Simulation summary

Formula & Space group & Case & Functional & Remark & Binding energy of a single interstitial Cu atom [eV] \\
\hline
C3 Sc4 & I-43d, No. 220 & Cu_{i} center & r2SCAN meta-GGA & may include the filling of a band, with the framework broken & -3.91 \\
Ni1 Si64 & R-3m, No. 166 & Cu_{i} center & r2SCAN meta-GGA & may include the filling of a band & -1.45 \\